First-principles data

Q: What does GAM give for a W dopant on a Ta site (site 4 of 4) in Ta4Cr2C3 (space group P3m1, no. 156) (1 in 16)?
A: The DOS near EF (about ±0.4 eV) is 0.455 states/eV per atom.

Q: What does r2SCAN meta-GGA give for the (110) surface of FeCoNi (space group P4/mmm) (3.5 Å film)?
A: The average nearest-neighbor distance is 2.408 Å, the separation of the film's two opposite outermost atomic planes is 1.917 Å and the smallest interatomic separation is 2.350 Å.

Q: What does r2SCAN+D3(BJ)-ATM give for Zn substituting for Ga (site 2 of 3) in ScGa3Al3N7 (space group R3m) (16.7% Zn) (remark: doubtful: the moment doesn't fit the electron count, so bands are partly filled on this k-mesh)?
A: The computed largest eigenvalue gap in the neighborhood of the Fermi level is 0.968 eV and the computed highest occupied to lowest unoccupied eigenvalue gap is 0.000 eV.

Task: estimate the PBEsol+D4 result for a neutral Au antisite on the U site in UAu2Al2 (space group Cmme, no. 67) (30-atom cell, from the pure elements) (remark: not the ground state; doubtful: it includes the strain energy of another functional's geometry).
Answer: E_form 1.0 eV

Q: What does SG4 give for La4AsTe3 (space group R-3m, no. 166) (remark: doubtful: it includes the strain energy of another functional's geometry)?
A: The enthalpy of formation is -1.6 eV atom⁻¹.

Q: What does r2SCAN meta-GGA give for a neutral La monovacancy (site 2 of 4) in La9AlSn2 (space group P4/mmm, no. 123) (24-atom cell)?
A: The average outward relaxation of the first-neighbor shell around the defect is -0.038 Å and the displacement d_max of the most displaced host atom is 0.189 Å.

Q: What does HSE06 hybrid DFT give for Fe substituting for Ru (site 2 of 2) in Mg3RuO6 (space group R-3) (1 in 4) (remark: doubtful: the average over energy may be far from the value at the Fermi level itself, and can even change the other way)?
A: The DOS near EF (about ±0.4 eV) is 0.051 states/eV per atom.

Task: estimate the EAM (force field) result for TaAlCo2Cu2 (space group Imm2, no. 44).
Answer: bulk elastic modulus 146 GPa